Simulation summary

r2SCAN run on LuBiO4 (C2/c, monoclinic), T = 300 K finished: frequency below which heat is carried (50%) = 59 cm-1, frequency below which heat is carried (90%) = 255 cm-1
r2SCAN run on Pd3Si (Pnma, orthorhombic), T = 600 K finished: frequency below which heat is carried (50%) = 53 cm-1, frequency below which heat is carried (90%) = 139 cm-1
r²SCAN+rVV10 run on ordered InAs0.75P0.25 (Pmm2, orthorhombic), T = 300 K finished: frequency below which heat is carried (50%) = 34 cm-1, frequency below which heat is carried (90%) = 64 cm-1
r²SCAN+U+rVV10 run on CoAuF6 (P-1), at 300 K finished: frequency below which heat is carried (50%) = 43 cm-1, frequency below which heat is carried (90%) = 160 cm-1
r2SCAN run on CsNbO3 (P21/c), at 600 K finished: frequency below which heat is carried (50%) = 59 cm-1, frequency below which heat is carried (90%) = 639 cm-1
r2SCAN run on orthorhombic LaS2, T = 300 K finished: frequency below which heat is carried (50%) = 52 cm-1, frequency below which heat is carried (90%) = 130 cm-1
r2SCAN run on VFe4AlSi2 (R-3m, rhombohedral), T = 600 K finished: frequency below which heat is carried (50%) = 204 cm-1, frequency below which heat is carried (90%) = 307 cm-1
r2SCAN run on BaCO3 (R3m, rhombohedral), T = 300 K finished: frequency below which heat is carried (50%) = 54 cm-1, frequency below which heat is carried (90%) = 105 cm-1
r2SCAN run on Cu2InBS4 (I-4, tetragonal), T = 300 K finished: frequency below which heat is carried (50%) = 48 cm-1, frequency below which heat is carried (90%) = 69 cm-1
r2SCAN run on SrCaFe2As2F2 (P4mm, tetragonal), T = 300 K finished: frequency below which heat is carried (50%) = 65 cm-1, frequency below which heat is carried (90%) = 201 cm-1
r²SCAN+rVV10 run on KErS2 (R-3m, rhombohedral), T = 300 K finished: frequency below which heat is carried (50%) = 64 cm-1, frequency below which heat is carried (90%) = 126 cm-1
r2SCAN run on Ba3CaPdO6 (R-3c), at 600 K finished: frequency below which heat is carried (50%) = 55 cm-1, frequency below which heat is carried (90%) = 200 cm-1
r²SCAN+U run on Ni2GaSbO6 (R3, rhombohedral), T = 300 K finished: frequency below which heat is carried (50%) = 76 cm-1, frequency below which heat is carried (90%) = 179 cm-1
r²SCAN+rVV10 run on Ge3SeS2 (P21/m), at 300 K finished: frequency below which heat is carried (50%) = 56 cm-1, frequency below which heat is carried (90%) = 108 cm-1
r²SCAN+U run on Ni2ScTaO6 (R3, rhombohedral), T = 600 K finished: frequency below which heat is carried (50%) = 61 cm-1, frequency below which heat is carried (90%) = 128 cm-1
r2SCAN run on ω-Hf, T = 600 K finished: frequency below which heat is carried (50%) = 91 cm-1, frequency below which heat is carried (90%) = 123 cm-1
r2SCAN run on YMoN3 (Ama2, orthorhombic), T = 600 K finished: frequency below which heat is carried (50%) = 67 cm-1, frequency below which heat is carried (90%) = 314 cm-1
r2SCAN run on Ca2VN3 (C2/c, monoclinic), T = 600 K finished: frequency below which heat is carried (50%) = 82 cm-1, frequency below which heat is carried (90%) = 375 cm-1
r2SCAN run on paramelaconite (Cu4O3), T = 300 K finished: frequency below which heat is carried (50%) = 65 cm-1, frequency below which heat is carried (90%) = 191 cm-1
r2SCAN run on BiMgIO6 (P312), at 600 K finished: frequency below which heat is carried (50%) = 63 cm-1, frequency below which heat is carried (90%) = 421 cm-1
r2SCAN run on Nd2O2(CN2) (P-3m1, trigonal), T = 300 K finished: frequency below which heat is carried (50%) = 72 cm-1, frequency below which heat is carried (90%) = 157 cm-1
r2SCAN run on Cu2FeSnS4 (P-42m), at 300 K finished: frequency below which heat is carried (50%) = 40 cm-1, frequency below which heat is carried (90%) = 74 cm-1
r2SCAN run on Sr2Zn2O2TeS (P3m1, trigonal), T = 300 K finished: frequency below which heat is carried (50%) = 50 cm-1, frequency below which heat is carried (90%) = 134 cm-1
r2SCAN run on NaBa3RuO6 (R-3c), at 600 K finished: frequency below which heat is carried (50%) = 47 cm-1, frequency below which heat is carried (90%) = 146 cm-1